DFT results

Crystal; Symmetry; Case; Functional; Result
CuCoTi₆; No. 139; -; PBEsol; lowest optical phonon frequency at Γ (imaginary shown as negative) 119.0 1/cm
SnGa₆Pd₈Ge; No. 146; -; r2SCAN; average DOS within approximately ±0.4 eV of the Fermi level 0.204 states/eV per atom
TcCsF₆; No. 166; biaxial ε∥ = -1.5%, (0001) plane; r2SCAN; "E(ε) − E(0) 0.951 meV atom⁻¹; mean biaxial stress (tension positive) -0.418 GPa"
PbCdRb₂; No. 63; -; r2SCAN; heat of formation -0.27 eV/atom
tetragonal scheelite bismuth orthovanadate; -; -; MS-PBEl; median optical transition energy E_med 5.667 eV
Hf7ZrC2N2; Pmm2; -; BEEF-vdW; average DOS within approximately ±0.4 eV of the Fermi level 0.509 states/eV per atom
body-centered tetragonal indium metal; -; +3% uniaxial deformation along [001]; AM05; "average DOS within approximately ±0.2 eV of the Fermi level 0.434 states/eV per atom; mean Fermi speed 15.39 10⁵ m/s"
SnAl₄Co₅; No. 123; -; PET-OMat-S (machine-learned potential); bulk modulus B 162 GPa
ZnBiPTe; No. 166; biaxial ε∥ = -1%, (0001) plane; HSE06+D3; computed energy gap 0.82 eV
Sn₄GeTe₅; No. 139; +1.5% uniaxial deformation along [001]; PBEsol; "E(ε) − E(0) 2.622 meV atom⁻¹; uniaxial stress (tension positive) 1.865 GPa"
C₁₀H₇F₂N₃O; No. 2; at a pressure of 0.5 GPa; HSE06+D3; computed energy gap 4.31 eV
WTaS₂Te₂; No. 156; biaxial ε∥ = -1.2%, (0001) plane; rev-vdW-DF2; volume per atom 21.4 Å^3/atom